Calculated properties

compound	system	functional	remark	mean separation of the defect's magnesium atom from 3 neighbouring carbon atoms [Å]	total magnetic moment (spin contribution) [μB]
4H-SiC	Mg_Si–P_C center, 4H phase, +2 charge state, C_3v configuration	DFT (r2SCAN)	the ground state's spin is unsure	2.087	3